Calculations on YAgSe2 (C2) (on the lattice of YAgS2) with r2SCAN meta-GGA yield a mean distance to the nearest neighbour of 2.619 Å and a mean distance from the Se site to its 5 nearest neighbours of 2.702 Å.